DFT results

We ran r2SCAN on the (001) Mo3AlMgLiO12 surface in #2 and found that its γ_surf is 0.35 J/m^2.
When Ga2Mn in #2 is calculated with r2SCAN+rVV10, the highest magnetic moment on any atom is 3.40 μ_B, the volume magnetization μ_0M is 0.00 T, the magnitude of the spin polarisation P at the Fermi energy is 0.00 % and the energy change from FM to the most stable non-FM ordering is -175 meV per magnetic atom.
When V2MgTeO7 in #2 is calculated with r2SCAN with the gap of HSE06, with independent particles, the k_film(365 nm) is 0.13 and the film refractive index at 365 nm is 2.19.
When IrFe7 in #229 is calculated with r2SCAN, the attenuation length at a wavelength of 30.4 nm from time-dependent DFT is 16.0 nm, the attenuation length at a wavelength of 58.4 nm from time-dependent DFT is 6.5 nm, the reflectance at a wavelength of 30.4 nm from time-dependent density functional theory is 1.12 % and the reflectance at a wavelength of 58.4 nm from time-dependent density functional theory is 15.8 %.
When ScSbS3 in #11 is calculated with r2SCAN+rVV10, the wavenumber of the lowest optical phonon at the Γ point is 60 cm-1, the max. Gamma-point phonon frequency (incl. LO/TO splitting) is 356 cm-1 and the average polar-mode frequency ⟨ω⟩ is 170 cm-1.
When Si2BP in R3m is calculated with r2SCAN, the volumetric mass density is 2.58 g/cm³, the atomisation energy per atom is 4.69 eV atom⁻¹ and the DOS at E_F is 0.019 per eV per atom.
We ran r2SCAN+rVV10 on ZnMg2Te3 in #9 and found that its average sound velocity v_m is 2.13 km/s, its fastest elastic wave speed in any crystal direction is 4.08 km/s, its lowest elastic wave velocity along any direction is 1.49 km/s, its longitudinal acoustic impedance of the polycrystalline aggregate is 16.7 MRayl and its amorphous limit of the lattice thermal conductivity at 300 K from the Cahill model is 0.41 W/mK.
We ran r2SCAN on Cs6RbAs in C2/c (remark: the magnetic order is undecided) and found that its net magnetization is 0.06 Bohr magnetons per atom.